* HfSiO4 on Si(001), Hf atom (bonded to 5 O at 1.93 to 2.77 Å and 1 Si at 2.79 Å; 1.6 Å from the defect's centre; 1.7 Å into the amorphous HfSiO4 from the interface) at an O vacancy (charge 0; 0.4 Å into the amorphous HfSiO4 from the interface) in a stack: HSE06 ΔSCF (remark: atoms' shifts narrowly missed their lab check; one small model of the interface; the frozen core made Hf's shifts 21% too large in test molecules) core-level Hf 4f binding-energy shift (relative to the same atom without the defect) -0.67 eV
* monoclinic HfO2(001)/amorphous SiO2 stack, Hf atom (bonded to 6 O at 2.06 to 2.33 Å and 1 Si at 2.86 Å; 2.0 Å from the defect's centre; 0.9 Å into the monoclinic HfO2 from the interface) at an O vacancy (charge -1; spin moment 1 μB; 0.6 Å into the amorphous SiO2 from the interface) in a stack: r²SCAN ΔSCF on HSE06 geometries (remark: atoms' shifts narrowly missed their lab check; one small model of the interface; the mean of any spin-split line; the frozen core made Hf's shifts 21% too large in test molecules) core-level Hf 4f binding-energy shift (relative to the same atom without the defect) -1.61 eV
* amorphous HfO2/amorphous InGaZnO4 heterostructure, Hf atom (bonded to 6 O at 2.01 to 2.23 Å; 2.3 Å from the defect's centre; 0.4 Å into the amorphous HfO2 from the interface) at an O vacancy (charge 0; 0.9 Å into the amorphous InGaZnO4 from the interface) in a stack: HSE06 ΔSCF (remark: atoms' shifts narrowly missed their lab check; one small model of the interface; the frozen core made Hf's shifts 21% too large in test molecules) core-level Hf 4f binding-energy shift (relative to the same atom without the defect) -0.24 eV